First-principles data

formula	space group	theory	result	experimental value
tetragonal Cs₃Ca₂Br₇	I4/mmm	r2SCAN+rVV10	mass density 3.74 g/cc; E_hull (compound itself excluded from the hull) 3 meV per atom; E_coh 3.65 eV atom⁻¹	-
SrIBr	Pnma	vdW-DF3-opt2	mass density 4.36 g/cc	-
monoclinic TlInCl₂	P2₁/m	r2SCAN+rVV10	mass density 5.60 g/cc; E_hull (compound itself excluded from the hull) 28 meV per atom; E_coh 3.01 eV atom⁻¹	-
hexagonal BaAgP	P6₃/mmc	r2SCAN+rVV10	mass density 5.95 g/cc; E_coh 3.87 eV atom⁻¹	-
Rb2KIrO6	Fm-3m	r2SCAN meta-GGA	mass density 4.79 g/cc; E_coh 3.76 eV atom⁻¹	-
cubic potassium niobium oxide	-	DFT (PBE)	mass density 4.58 g/cc; E_hull (compound itself excluded from the hull) 14 meV per atom; E_coh 5.96 eV atom⁻¹	density = 4.634 g/cm³ (cubic perovskite, calculated from crystal structure)
cubic antiperovskite Ca₃BiN	-	DFT (PBE)	mass density 4.81 g/cc; E_coh 3.73 eV atom⁻¹	-
tetragonal TlInGeTe₄	I4̄	r2SCAN+rVV10	mass density 6.09 g/cc; E_coh 2.97 eV atom⁻¹	-
monoclinic TlSbO₂	C2/c	r2SCAN+rVV10	mass density 7.47 g/cc; E_coh 3.93 eV atom⁻¹	-
monoclinic Bi₂HgO₂S₂	C2/m	r2SCAN+D4	mass density 8.18 g/cc; E_hull (compound itself excluded from the hull) -3 meV per atom	-
Pb4GeTe5	R-3m	r2SCAN+rVV10	mass density 7.86 g/cc; E_hull (compound itself excluded from the hull) 26 meV per atom; E_coh 3.28 eV atom⁻¹	-
monoclinic NaLu₂HF₆	C2/m	r2SCAN meta-GGA	mass density 6.53 g/cc; E_hull (compound itself excluded from the hull) 40 meV per atom; E_coh 5.33 eV atom⁻¹	-